DFT results

At the GGA-PBEsol level, antifluorite lithium telluride shows a maximum zone-centre vibrational frequency of the computational cell of 399.8 1/cm.

At the SevenNet-0 (machine-learned potential) level, ordered Mo$_{0.5}$W$_{0.5}$Rh$_2$ (P-1) shows a maximum zone-centre vibrational frequency of the computational cell of 210.0 1/cm and an enthalpy of mixing ΔH$_{mix}$ from the Cmcm end members MoRh$_2$ and WRh$_2$ of 4.011 meV/atom.

According to r²SCAN, Fr$_4$Zn$_2$Cd$_2$SbAs$_3$ (Imm2) has a maximum zone-centre vibrational frequency of the computational cell of 230.6 1/cm and an enthalpy of mixing ΔH$_{mix}$ from the P-6m2 end members Fr$_2$ZnCdAs$_2$ and Fr$_2$ZnCdSb$_2$ of 24.16 meV/atom.

At the SevenNet-l3i5 (machine-learned potential) level, Ba$_4$Mg$_4$As$_3$PO$_2$ (Amm2) shows a maximum zone-centre vibrational frequency of the computational cell of 284.9 1/cm and an enthalpy of mixing ΔH$_{mix}$ from the I4/mmm end members Ba$_2$Mg$_2$As$_2$O and Ba$_2$Mg$_2$P$_2$O of -3.004 meV/atom.

At the SevenNet-l3i5+D3(BJ) (machine-learned potential) level, MgTe (F-43m) shows a maximum zone-centre vibrational frequency of the computational cell of 252.1 1/cm.

According to GGA-PBEsol, Sr$_6$TiMnSn$_2$O$_{14}$ (Amm2) has a maximum zone-centre vibrational frequency of the computational cell of 881.9 1/cm and a largest local spin magnetic moment μ$_{spin}$ of 2.453 μB.

At the MACE-MPA-0 (machine-learned potential) level, MnRe$_3$Au$_4$Ga$_8$ (Fmm2) shows a maximum zone-centre vibrational frequency of the computational cell of 216.8 1/cm and an enthalpy of mixing ΔH$_{mix}$ from the Pmma end members MnAuGa$_2$ and ReAuGa$_2$ of -5.686 meV/atom.

According to SevenNet-l3i5 (machine-learned potential), Cu$_2$Bi$_2$HfO$_4$SeS (Cmcm) has a maximum zone-centre vibrational frequency of the computational cell of 597.1 1/cm.